Task: estimate the sX-LDA result for the (100) facet of tetragonal AgTlI2 (silver thallium iodide) (I4/mcm) (film 12.3 angstroms in thickness).
Answer: calculated band-gap energy 2.05 eV